When orthorhombic VCoSi [No. 62] (+2.25% shear strain between [001] and [010]) is calculated with r2SCAN+rVV10, the calculated electronic band gap is 0.00 eV.